Calculations on a sheet of BiInSeTe2 with GGA-PBE (remark: doubtful) yield a VBM depth below vacuum of 5.56 eV. With GGA-PBEsol, we obtain for CdMnTe2 (Cm) a ΔH_f of -0.16 eV per atom.